First-principles data

| crystal | space group | functional | computed E_g (direct) [eV] |
|---|---|---|---|
| Sc2ZrC2Cl2 | R-3m | HSE06 hybrid DFT | 0.60 |